With rev-vdW-DF2, we obtain for PCl3(ads) on clean Ru(0001) (coverage 0.99 per nm², intact) (remark: at best metastable, as a reacted form is lower in r2SCAN+rVV10) a min. d(P–Ru), adsorbate P to surface Ru of 2.15 Å.